DFT results

- β-silicon nitride (P63/m), nearest-neighbor P_Si–V_N pair, charge +1, spin 1/2, on the N site with 3 Si at a mean 1.74 Å, about C1 symmetry, nucleus: N with 3 Si at 1.72 to 1.74 Å, 4.48 Å from the atom with the most spin: HSE06 hybrid DFT (remark: this charge is never the stable one) net p spin on the atom (in its PAW sphere) 0.040 electrons
- dimer-reconstructed Si(100)-(2×1) surface with each dimer atom capped by one F, etch step (*Ge)(*Si)(*SiF)SiF → the surface without it + SiF2(g) (SiF2 leaving, with its neighbour's F; Ge in place of one of the site's Si neighbours), A = 1.18 nm² per surface cell: RPBE//r2SCAN+rVV10 (remark: r2SCAN+rVV10 missed its lab check on desorption; for the first to leave a perfect terrace) reaction energy (to the separated products) 3.50 eV
- OH-terminated amorphous InGaZnO4 (6.9 OH nm⁻²), surface O atom (bonded to 2 H and In; donating an H bond to Cl, donating an H bond to O; 0.2 Å above the adsorbate-free surface's top heavy atom) beside intact adsorbed BCl3, θ = 0.86 nm⁻²: PBEsol ΔSCF on r2SCAN+rVV10 geometries (remark: its lab check passed, but had no case like this; one small patch, and a learned potential made the glass; the surface is metastable, as it has a lower form; a bond of the surface opens) core-level O 1s binding energy (from the vacuum level of the adsorbate-free surface, calibrated to one measured line) 538.30 eV, core-level O 1s binding-energy shift (relative to the substrate's own line) 3.66 eV
- MoO2I on O-precovered Mo(110) (6.2 O/nm²), lateral cell area: 1.12 nm²: RPBE//rev-vdW-DF2 (remark: the same calculation in rev-vdW-DF2 missed its lab check on clean surfaces; the layer rearranges into a higher form than its reference, and a lower one may exist; a bond is so stretched that an adsorbate may be little more than its pieces; an adsorbed state may be short-lived) change in adsorption energy from the clean surface (positive if weaker) 1.59 eV
- Σ9 (771)/(-5-57)[1-10] asymmetric tilt grain boundary in diamond-cubic C: DFT (PBEsol) (remark: not checked against measurements; a lower structure may exist) work of separation 7.61 J/m²
- single Ta atom on suspended 1H-MoS2 monolayer with three S-column vacancies surrounding a single ring: HSE06+rVV10 on r2SCAN+rVV10 geometries (remark: the same calculation in r2SCAN+rVV10 missed its lab check) binding energy (at its deepest site, against the free atom, positive if bound) 8.25 eV, energy relative to the free atom (at the transition state for passing through) -5.91 eV, energy relative to an adatom on the pristine sheet (at its deepest site) -5.33 eV, energy relative to an adatom on the pristine sheet (at the transition state for passing through) -2.98 eV
- SiMeCl3 adsorbed on bare NiAl(110), non-dissociative adsorption, θ = 1.08 nm⁻²: r2SCAN+rVV10 (remark: at best metastable, as a reacted form is lower in r2SCAN+rVV10) net Bader charge on the adsorbate -0.05 e, work function change on adsorption -0.09 eV
- aqueous conversion of [Ru(C2H3O3)(H2O)4]²⁺ (octahedral, doublet, ligand bound by 1 alcohol OH and 1 carboxyl O, protonated at coordinated alcohol O) to [Ru(C2H3O3)(H2O)5]²⁺ (octahedral, doublet, ligand bound by 1 alcohol O, protonated at carboxyl O), balanced by liquid water; ligand, in any protonation state: glycolate: ωB97M-V/SMD//B3LYP-D4 with 12 explicit outer waters and a learned potential's vibrations (remark: not checked against measurements; unsure by about 10 kJ/mol) standard Gibbs energy change at 25 °C 20.0 kJ/mol
- ZrSi2 (Cmcm), off-center Ni on Zr's site: DFT (PBEsol) (remark: not checked against measurements) formation energy relative to that of Ni's most stable site (extreme Zr-rich limit, where a native defect costs no energy) 4.09 eV, formation energy relative to that of Ni's most stable site (extreme Si-rich limit, where a native defect costs no energy) 0.00 eV, formation energy relative to that of Ni's most stable site (chemical potentials midway between their two extremes) 1.35 eV
- the fcc Cu(111) / hcp Ru(0001) junction, listed from the bottom up, matched at 16:13 surface cells, strained by up to 1.9%, each crystal's close-packed rows turned from the last one's by 14°: r2SCAN meta-GGA (remark: an idealized interface) interlayer spacing (between the lower Cu and the upper Ru) 2.27 Å, shortest Cu-Ru distance (between the lower Cu and the upper Ru) 2.46 Å
- interstitial O at the 180° domain wall on (010) in polar orthorhombic (Pca21) HfO2, defect at (0, 0, 0.5) of the nonpolar prototype cell, charge state -2, one per 53 Å² of a Pbca-type wall that reverses the tetragonal pattern, keeps polar-layer registry and moves with O crossing the cation plane: PBEsol on r2SCAN+rVV10 geometries (remark: not checked against measurements) barrier for the same area of wall without the defect 0.806 eV
- the gas-phase reaction GeMeF3 → GeF3 + Me: a collision-limit estimate on ωB97M-V//PBE0-D3(BJ) (remark: not checked against measurements) log10 of an upper bound on the high-pressure rate constant in s⁻¹ (200 °C) -21.1, log10 of an upper bound on the high-pressure rate constant in s⁻¹ (300 °C) -14.2, log10 of an upper bound on the high-pressure rate constant in s⁻¹ (400 °C) -9.3
- wurtzite ZnO (P63mc), Ru on Zn's site, charge +1, spin 5/2, about C3v symmetry, nucleus: Zn with 4 O at 1.95 to 2.01 Å, 3.3 Å from the atom with the most spin, mean of 6 alike: r2SCAN on HSE06 geometries quadrupole coupling eQVzz/h of ⁶⁷Zn 10.4 MHz, net spin on the atom (in its Voronoi cell) 0.011 electrons
- F-doped Σ3 (112)[1-10] symmetric tilt grain boundary of fcc Cu, lowest-energy interstitial site, one solute atom per 0.63 nm²: r2SCAN meta-GGA (remark: this method missed its lab check) segregation energy from a substitutional site in bulk Cu (negative if bound) -0.44 eV
- non-crystalline In–Ga–Zn oxide with [In]:[Ga]:[Zn] = 5:1:3, O atom (bonded to 1 In, 1 Ga and 2 Zn; 3.40 Å from the defect) at an O vacancy (charge +2; the missing O was bonded to 3 In and 1 Ga; nearest metals In at 2.3 Å, In at 2.3 Å, Ga at 2.5 Å, In at 2.6 Å and In at 3.4 Å): HSE06 on r2SCAN geometries (remark: such values missed their lab check; a learned potential made the glass) quadrupole coupling C_Q of ¹⁷O 3.74 MHz
- intermediate in the gas-phase formation of Ta(CH3)I4 and Al(CH3)2I from TaI5 and Al(CH3)3 via ligand exchange, spin singlet, original and newly formed bonds coexisting: ωB97X-D3(BJ) Al-I distance (bond that the reaction forms) 2.59 Å, Al-I Mayer bond order (bond that the reaction forms) 0.55
- ScBr3* + AlCl2* → AlBrCl2* + ScBr2* step on the (111) surface of Al3Sc with mixed Al/Sc termination: harmonic transition-state theory on RPBE//rev-vdW-DF2 (remark: the barrier may be too low, as DFT didn't follow the whole path) log10 of the forward rate constant in s⁻¹ (200 °C, per site at unit coverages) 3.9, log10 of the forward rate constant in s⁻¹ (300 °C, per site at unit coverages) 5.4, log10 of the forward rate constant in s⁻¹ (400 °C, per site at unit coverages) 6.4, log10 of the backward rate constant in s⁻¹ (300 °C, per site at unit coverages) 13.0
- gaseous Ga(dmae)3, dmae: 2-dimethylaminoethoxo: PBE0-D3(BJ) shortest Ga-O distance (centre to ligand) 1.828 Å, longest Ga-O distance (centre to ligand) 1.850 Å, shortest Ga-N distance (centre to ligand) 2.165 Å, longest Ga-N distance (centre to ligand) 4.161 Å, intrinsic atomic orbital charge on the central Ga 1.06 e, Bader charge on the central Ga 1.91 e
- InP (F-43m) at a substitutional Si doping level of 6.1×10²⁰ cm⁻³ (In-site dopant fraction x = 3.12%), ordered doping with neutral centers, lattice parameters constrained to undoped r2SCAN+rVV10 values, excluding spin-orbit coupling: r2SCAN meta-GGA (remark: the same calculation in HSE06 missed its lab check) calculated change in the band gap (undoped host with as many electrons in jellium) -0.010 eV
- amorphous In-Ga-Zn oxide (In:Ga:Zn = 1:3:2), H atom (neighbours In at 2.25 Å (which has 4 O); nearest O at 2.32 and 2.63 Å) with the most spin in its sphere at interstitial H (charge 0; as H on metal; nearest metals In at 2.2 Å, Ga at 2.7 Å, Ga at 2.9 Å, Zn at 3.0 Å and Zn at 3.0 Å): HSE06 on r2SCAN geometries (remark: a learned potential made the glass; this form is never the stable one in HSE06) net s spin on the atom (in its PAW sphere) 0.332 electrons
- free pair of neutral vanadium and rhenium atoms, lowest electronic state found, unrestricted calculation: scalar-relativistic r2SCAN expectation value of S² (0.3 Å apart) 2.01, expectation value of S² (0.35 Å apart) 6.01, expectation value of S² (0.4 Å apart) 2.01, expectation value of S² (0.45 Å apart) 2.01, expectation value of S² (0.5 Å apart) 2.01, expectation value of S² (0.6 Å apart) 2.01
- amorphous sp²-bonded BN, one Ne atom, at one cell's bottleneck, in a ring of 9 B and 9 N atoms, centred 2.17 Å from the nearest atom of the undisturbed glass, closest contact Ne to N 2.36 Å: r2SCAN+rVV10 (remark: not checked against measurements; the glass is a bond-switching model) barrier to permeation (highest point of the easiest path through the glass, relative to the free gas) 0.48 eV, zero-point correction to the barrier to permeation 0.03 eV
- Si substituting for Al at the coincidence interface of Al3Sc(111) with two sheets of graphene, one solute atom per 0.87 nm², matched at 3:16 surface cells, rotated by 30°, graphene strained by 1.8% and 1.8%: r2SCAN+rVV10 (remark: the same calculation in r2SCAN missed its lab check; an idealized interface, with no sites tried inside the graphene) Rice-Wang change in the work of separation per solute atom (negative if embrittling) (solute on the Al3Sc fracture surface) 0.02 eV, change in the work of separation per area (solute on the Al3Sc fracture surface) 0.00 J/m²
- Mo/N-terminated β-Mo2N(001) with adsorbed PH3: rev-vdW-DF2 shortest bond from adsorbate P to surface Mo 2.48 Å, P-H bond length within the adsorbate 1.43 Å
- α-cristobalite SiO2(101) slab with 4.9 Si-H terminations per nm² of surface, reaction Si-H* + MoCl5 → Si-MoCl4* + HCl, 10 Pa gas pressure, 1.63 nm² cell: transition-state theory on rev-vdW-DF2//r2SCAN+rVV10 (remark: this method missed its lab check on sticking probabilities; with estimated vibrations) log10 of the net rate per site in s⁻¹, ignoring competing reactions (150 °C) -12.5, log10 of the net rate per site in s⁻¹, ignoring competing reactions (250 °C) -10.3, log10 of the net rate per site in s⁻¹, ignoring competing reactions (350 °C) -8.8, log10 of the net rate per site in s⁻¹, ignoring competing reactions (450 °C) -7.7
- H2O/TiC(100), clean surface, non-dissociative adsorption, θ = 0.82 nm⁻²: RPBE shortest bond from adsorbate O to surface Ti 2.44 Å
- aluminum nitride (P63mc), N recoil, WZ, PKA coordinated by 4 Al, 192 atoms, 0 K, [-0.79 -0.21 1 -0.34] recoil, 40° to a PKA→bonded neighbor vector, impact parameter b = 1.2 Å for Al 1.5 Å downrange: r2SCAN molecular dynamics (remark: not checked against measurements; from the kinematics of one head-on collision with a free atom) minimum H ion energy to give the threshold recoil (for any lasting damage) 113 eV, minimum He ion energy to give the threshold recoil (for any lasting damage) 41.1 eV, minimum B ion energy to give the threshold recoil (for any lasting damage) 28.9 eV, minimum F ion energy to give the threshold recoil (for any lasting damage) 29.1 eV, minimum Ar ion energy to give the threshold recoil (for any lasting damage) 36.9 eV, minimum As ion energy to give the threshold recoil (for any lasting damage) 53.5 eV
- gaseous WBr6, name: tungsten hexabromide: binary-encounter-Bethe (BEB) theory on Hartree-Fock orbitals with an ωB97M-V threshold (remark: not checked against measurements; Hartree-Fock's electronic state may differ from DFT's) total electron-impact ionization cross section at 100 eV 25.4 Å², total electron-impact ionization cross section at 200 eV 19.2 Å², total electron-impact ionization cross section at 500 eV 10.8 Å², total electron-impact ionization cross section at 1000 eV 6.47 Å²
- N,N'-dimethylacetamidine adsorbed on hydroxylated α-Al2O3(0001), with 15.3 bridging OH per nm², non-dissociative adsorption, θ = 0.73 nm⁻²: ωB97M-V//r2SCAN+rVV10 (remark: not checked against measurements) adsorption energy (negative if bound) -0.87 eV
- pristine W(110), reaction Hacac → C5H7O2* + H* (by C-H scission; Hacac = acetylacetone (enol)), slab cell with a surface area of 1.13 nm²: RPBE//r2SCAN+rVV10 (remark: not checked against measurements) reaction energy (from the separated reactants to the adsorbed products, with the surface annealed) -1.22 eV
- gaseous SiH2(SMe)⁺, cation of: dihydrido(methanethiolato)silicon: ωB97M-V//ωB97X-D3(BJ) ground-state spin multiplicity 1
- added Na atom in a-Zr2Al2O7, charge state +1, EF at midgap, averaged over the lowest-energy site of each cell: r2SCAN+rVV10 on r2SCAN geometries (remark: not checked against measurements; a learned potential made the glass) solution energy (against bulk Na) -1.51 eV, solution energy (against a free Na atom) -2.64 eV